{"compound": "Zr₄Ru₇Ge₆", "space_group": "Im3̄m", "method": "r²SCAN", "theoretical VBM–CBM gap [eV]": 0.00}